First-principles data

Task: estimate the SevenNet-l3i5 (machine-learned potential) result for neutral antisite cadmium on the aluminum sublattice (Cd(Al)) in CuCdAlS3 (Cm, no. 8) (36-atom supercell, elemental reference states).
Answer: formation energy 1.59 eV

Q: What does PBEsol give for a WMo4Ge10(010) slab (Fmmm, no. 69) (thickness t = 8.2 Å)?
A: The theoretical band gap is 0.00 eV.

Task: estimate the r2SCAN result for CoAg2Cu3 (P-3m1, no. 164).
Answer: elastic constant C13 87.77 GPa, elastic constant C33 214.8 GPa, elastic constant C44 33.09 GPa, largest spin moment on one atom 2.030 μB, Poisson's ratio (Hill average) 0.357 and longitudinal speed of sound in a polycrystal 4.540 km/s

Q: What does PBEsol give for a neutral H interstitial in MgCu2O4 (I41/amd) (28-atom cell) (remark: doubtful)?
A: The net spin moment of the cell is 0.302 μB and the largest spin moment on one atom is 0.052 μB.